Calculated properties

Q: What does r²SCAN+SOC give for a (0 0 1)-oriented La3Pt4Ge2 surface in C2/m, #12 (16.5 Å thick)?
A: The theoretical band gap is 0.00 eV.

Task: estimate the DFT (PBEsol) result for a (0 1 0)-oriented Ca2YAu3 surface in Cmmm, #65 (22.8 Å thick).
Answer: surface energy 0.73 J/m²

Q: What does DFT (PBEsol) give for a neutral Co-site vacancy in CaCoMnGe2 in I-4m2, #119 (supercell size: 25 atoms)?
A: The density of states within about 0.4 eV of the Fermi level is 0.593 states/eV per atom, the spin polarisation near the Fermi level is -16.66 %, the net spin moment of the cell is 12.41 μB and the largest spin moment on one atom is 2.404 μB.

Q: What does DFT (r2SCAN) give for Ta2BP in P6_3/mmc, #194?
A: The volume is 14.0 Å³ per atom.